{"formula": "Mg3Rh2PdIn3", "sg": "P-62m", "case": "neutral In vacancy, 27-atom cell, from the pure elements", "xc": "SCAN+rVV10", "remark": "doubtful: it includes the strain energy of another functional's geometry", "formation energy E_f [eV]": 2.13}
{"formula": "O6S2Sr", "case": "Cl_S in a sheet, 25% Cl doping", "xc": "HISS", "remark": "doubtful", "E_vac − E_CBM [eV]": 4.71}
{"formula": "In4Pd3Pt", "sg": "R3, rhombohedral", "case": "Co_Pd, 1 in every 12 substituted", "xc": "HSE06", "spin polarisation near the Fermi level [%]": -3.74, "total spin magnetic moment of the cell [μB]": 1.978, "maximum spin magnetic moment on a single atom [μB]": 1.975}
{"formula": "S5TaTe3W3", "sg": "Pm, monoclinic", "case": "P_S (site 2 of 5), 1 in every 10 substituted", "xc": "rVV10", "D(E) averaged from about 0.4 eV below to about 0.4 eV above E_F [states/eV per atom]": 0.416}
{"formula": "MoTe8TiW2", "sg": "Pmm2, orthorhombic", "case": "Ti_Te^{0} (next to 1 Mo and 2 W), 24-atom supercell, referenced to the pure elements", "xc": "PET-OMat-S (machine-learned potential)", "remark": "doubtful: it includes the strain energy of another functional's geometry", "formation energy E_f [eV]": 2.12}
{"formula": "NaLaTiO4", "sg": "P4/nmm", "case": "(100) surface, 9.4 Å film", "xc": "r2SCAN", "surface energy [J/m^2]": 0.98}
{"formula": "BiFS", "sg": "Pnma, orthorhombic", "case": "ultrathin sheet, 1-layer slab", "xc": "rVV10", "direction-averaged hole mass m_h (harmonic mean) [m_0]": 3.313}
{"formula": "C6NbSc3Ta2", "sg": "C2/m, monoclinic", "xc": "PBEsol", "D(E) averaged from about 0.4 eV below to about 0.4 eV above E_F [states/eV per atom]": 0.163, "Hill-averaged shear modulus G_H [GPa]": 179.7, "VRH-averaged elastic modulus E [GPa]": 433.0, "Poisson's ratio ν_H in the Hill approximation": 0.205, "longitudinal sound speed in the polycrystalline material [km/s]": 7.780, "v_t (polycrystal) [km/s]": 4.739}
{"formula": "FeLa2NaO6", "sg": "R-3, rhombohedral", "case": "Co_Fe, 1 in every 4 substituted", "xc": "mBEEF", "total spin magnetic moment of the cell [μB]": 11, "maximum spin magnetic moment on a single atom [μB]": 2.473}
{"formula": "BiBrSe", "sg": "P3m1, trigonal", "case": "ultrathin sheet, number of layers: 4", "xc": "LDA", "remark": "doubtful", "E_vac − E_CBM [eV]": 4.68}
{"formula": "MoSe4Ti", "sg": "C2/m, monoclinic", "xc": "optB86b-vdW", "remark": "doubtful: it includes the strain energy of another functional's geometry", "ΔH_f [eV atom⁻¹]": -0.79}
{"formula": "CCr2N4Ti3", "sg": "R3m, rhombohedral", "case": "Sn_Ti (site 3 of 3), 1 in every 12 substituted", "xc": "r2SCAN", "lattice constant a [Å]": 3.013, "cell parameter along the c axis [Å]": 36.35, "average nearest-neighbor distance at the 6-coordinate dopant site [Å]": 2.192, "ΔV/V (per-atom volumes) [%]": 1.730}